ωB97M-V/SMD//B3LYP-D4 with no outer waters predicts that [Al(C<sub>3</sub>H<sub>2</sub>O<sub>4</sub>)(H<sub>2</sub>O)<sub>4</sub>]+ (solvent: water) (octahedral, singlet, ligand bound by 2 carboxyl O; ligand, in any protonation state: malonate) has an IAO partial charge of Al of 1.51 e, an intrinsic atomic orbital charge on the malonate ligand of -1.38 e, an average intrinsic atomic orbital (IAO) charge per coordinated water molecule of 0.22 e and an IAO partial charge of the most positively charged hydrogen atom of 0.456 e.